hexagonal RbNbS2 (P63/mmc, hexagonal)
functional: DFT-r2SCAN
remark: without LO-TO splitting
maximum zone-center phonon frequency (no LO-TO splitting): 403 cm^-1

palmierite-type Ba3Nb2O8 (R-3m, rhombohedral)
functional: DFT-r2SCAN
remark: without LO-TO splitting
maximum zone-center phonon frequency (no LO-TO splitting): 856 cm^-1

RbCdScTe3 (Cmcm)
functional: DFT-r2SCAN
remark: without LO-TO splitting
maximum zone-center phonon frequency (no LO-TO splitting): 218 cm^-1

orthorhombic Na3ScGe2O7 (Pnma, orthorhombic)
functional: DFT-r2SCAN
remark: without LO-TO splitting
maximum zone-center phonon frequency (no LO-TO splitting): 872 cm^-1